Simulation summary

Crystal, Space group, Case, Functional, Work function Φ [eV]
Li₈Hg(110) surface, #139, -, DFT-r2SCAN, 3.14
La2Ni2In, P4/mbm, "(201) surface, no spin", DFT-r2SCAN, 2.85
orthorhombic ruthenium diboride(001) surface, -, -, DFT-PBEsol, 3.70
Co5Al3, Cmmm, (110) surface, DFT-PBEsol, 4.59
CaCu₂Si(011) surface, #62, -, DFT-r2SCAN, 2.41
PdIrO₄(10-1) surface, #10, -, DFT-r2SCAN, 6.90
Ti6AlC4, Cmcm, (130) surface, DFT-r2SCAN, 4.03
CoNiSi₄(101) surface, #123, spin-restricted, DFT-r2SCAN, 5.00
Co2SbO6, P-31m, (10-12) surface, r²SCAN+rVV10, 6.32
LaPt₂Zn₄(310) surface, #136, -, DFT-r2SCAN, 3.57
Lu5Pt3, P63/mcm, (10-12) surface, DFT-r2SCAN, 3.34
Hf₂Si (dihafnium silicide), #140, (332)-oriented surface, DFT-PBEsol, 4.12
Hf₅Hg₃(411) surface, #140, -, DFT-r2SCAN, 4.03
TaGa3, I4/mmm, (110) surface, DFT-r2SCAN, 4.00
LaPdSn₂(131) surface, #63, -, DFT-r2SCAN, 3.87
La₉In₄(210) surface, #87, -, DFT-r2SCAN, 2.91
Zr₃Si₂(210) surface, #127, -, DFT-r2SCAN, 3.73
Hf₂Zr₃N₄(30-1) surface, #12, -, DFT-r2SCAN, 2.81
Co₂ZrAl(110) surface, #225, -, DFT-r2SCAN, 4.12
Cu₆Ge(11-20) surface, #148, -, DFT-r2SCAN, 4.41
Ru₂Ir(130) surface, #63, -, r²SCAN+rVV10, 5.12
LuAg₂(001) surface, #139, -, DFT-r2SCAN, 4.42
LiNi₂Ga(100) surface, #139, spin-restricted, DFT-r2SCAN, 4.06
CaCuSn3, I4mm, (100) surface, DFT-r2SCAN, 3.90
UNi₄Zn(100) surface, #216, -, DFT-r2SCAN, 3.39
Zr₂O(0001) surface, #162, -, DFT-r2SCAN, 3.87
Zr₂CoAl₃(02-21) surface, #166, -, DFT-r2SCAN, 4.00
ErFeRu, Imma, (013) surface, r²SCAN+rVV10, 3.68
HfTi₃N₂(010) surface, #38, -, r²SCAN+rVV10, 3.70
NbNiP(013) surface, #62, spin-restricted, DFT-r2SCAN, 4.27
LiCu₂Sn(21-30) surface, #194, -, DFT-r2SCAN, 3.83
ZrOs₂(10-10) surface, #194, -, DFT-r2SCAN, 3.94